gas-phase dissociative electron attachment e⁻ + CF2=CH → CF2 + CH⁻, parent molecule: 2,2-difluorovinyl radical by CCSD(T)//ωB97X-D3(BJ) (remark: not checked against measurements) → Eth (thermochemical, 0 K) 3.59 eV
the gas-phase dissociative ionization e⁻ + GaBr3(py) → GaBr3 + pyridine⁺ + 2 e⁻, py: pyridine by B2GP-PLYP-D3(BJ)//ωB97X-D3(BJ) (remark: not checked against measurements) → Eth (thermochemical, 0 K) 10.63 eV
gas-phase dissociative electron attachment e⁻ + AlMe2(acac) → AlMe2⁻ + acac, acac: acetylacetonato by PBE0-D3(BJ)//ωB97X-D3(BJ) (remark: not checked against measurements) → Eth (thermochemical, 0 K) 4.96 eV
gas-phase dissociative ionization e⁻ + BCl2(OSiMe3) → BCl2 + OSiMe3⁺ (rearranged) + 2 e⁻ by B2GP-PLYP-D3(BJ)//ωB97X-D3(BJ) (remark: not checked against measurements) → Eth (thermochemical, 0 K) 12.43 eV
gas-phase dissociative ionization e⁻ + InMe(SH) → In(SH) + CH3⁺ + 2 e⁻ by ωB97M-V//ωB97X-D3(BJ) (remark: not checked against measurements) → Eth (thermochemical, 0 K) 10.59 eV
dipolar dissociation (DD) channel e⁻ + ICl2 → Cl⁻ + [ICl]⁺ + e⁻ (gas phase) by B2GP-PLYP-D3(BJ)//ωB97X-D3(BJ) (remark: not checked against measurements) → Eth (thermochemical, 0 K) 7.26 eV
gas-phase ion-pair formation e⁻ + SiMe2(OEt)2 → SiMe(OEt)2⁺ + CH3⁻ + e⁻ by ωB97M-V//ωB97X-D3(BJ) (remark: not checked against measurements) → Eth (thermochemical, 0 K) 9.72 eV
gas-phase negative ion formation via e⁻ + NHBr → NH⁻ + Br by r2SCAN-D4//ωB97X-D3(BJ) (remark: not checked against measurements) → Eth (thermochemical, 0 K) 1.99 eV
WCl3 + O⁺ + 2e⁻ channel in the electron ionization of gas-phase WOCl3 by PBE0-D3(BJ)//ωB97X-D3(BJ) (remark: not checked against measurements) → Eth (thermochemical, 0 K) 20.66 eV
the gas-phase dissociative electron attachment e⁻ + BH(NMe2)2 → BH(NMe2) + NMe2⁻ by B2GP-PLYP-D3(BJ)//ωB97X-D3(BJ) (remark: not checked against measurements) → Eth (thermochemical, 0 K) 4.29 eV
the gas-phase dissociative ionization e⁻ + (CH2SiH2)2 → C2H7Si2 (SMILES [CH]1[SiH2]C[SiH2]1) + H⁺ + 2 e⁻, parent molecule: 1,3-disilacyclobutane by ωB97M-V//ωB97X-D3(BJ) (remark: not checked against measurements) → Eth (thermochemical, 0 K) 17.64 eV
gas-phase dissociative ionization e⁻ + BMe2(SMe) → BMe(SMe) + CH3⁺ + 2 e⁻ by ωB97M-V//ωB97X-D3(BJ) (remark: not checked against measurements) → Eth (thermochemical, 0 K) 14.13 eV